First-principles data

With DFT (r2SCAN), we obtain for the (110) surface of ScTiCo2 (space group Fm-3m) (4.3 Å film) (remark: doubtful) an electron work function of 3.69 eV.
Calculations on the (100) MoSi2-type Au2Al surface (space group I4/mmm) (6.7 Å thin film) with r²SCAN+SOC yield an electron work function of 4.46 eV.
With hybrid DFT (HSE06), we obtain for the (100) Ti2Se surface (space group C2/m) (20.6 Å thin film) an electron work function of 4.22 eV.
With hybrid DFT (HSE06), we obtain for the (10-11) Ta6Al7 surface (space group R-3m) (4.4 Å thin film) an electron work function of 4.17 eV.
Calculations on the (11-20) surface of LaPdAuIn (space group R3m) (7.1 Å film) with DFT (r2SCAN) yield an electron work function of 3.16 eV.
Calculations on the (101) ordered Ta2Ge0.5Si0.5 surface (space group P4/mcc) (3.9 Å thin film) with DFT (PBEsol) yield an electron work function of 4.28 eV.
Calculations on the (11-20) Mo2CrRuN4 surface (space group P3m1) (5.6 Å thin film) with DFT (r2SCAN) yield an electron work function of 4.41 eV.
Calculations on a slab cut parallel to the (010) plane of Rb2NiS2 (slab thickness of about 11 Å, surface indexed in the ordered cell) with SOGGA yield an electron work function of 3.36 eV.
Calculations on the (100) Ta4AlSi surface (space group I422) (9.3 Å thin film) with hybrid DFT (HSE06) yield an electron work function of 3.66 eV.
Calculations on the (110) W2Pt3Pd surface (space group Pmm2) (6.8 Å thin film) with DFT (PBEsol) yield an electron work function of 5.27 eV.
With hybrid DFT (HSE06), we obtain for the (110) ordered Ta0.25Nb0.75Ru surface (space group P4/mmm) (6.4 Å thin film) an electron work function of 4.62 eV.
With DFT-LDA, we obtain for the (010) TaWMo2 surface (space group Immm) (4.5 Å thin film) an electron work function of 4.77 eV.
With DFT (PBEsol), we obtain for the (010) SnHgS2 surface (space group P-1) (10.4 Å thin film) an electron work function of 4.98 eV.
Calculations on the (110) V2CoPd surface (space group P4/mmm) (7.4 Å thin film) with DFT-LDA yield an electron work function of 4.63 eV.
With hybrid DFT (HSE06), we obtain for the (100) La3AuAg3 surface (space group Imm2) (9.3 Å thin film) an electron work function of 3.06 eV.
With r²SCAN+SOC, we obtain for the (110) Sn4BiTe5 surface (space group I4/m) (14.1 Å thin film) an electron work function of 3.97 eV.